We ran DFT-PBEsol on monoclinic AuGeTe$_{4}$ (space group C2/m) (+2.4% equibiaxial strain in (010)) (remark: doubtful) and found that its longest Te–X distance (X = first-shell neighbor) is 3.402 Å.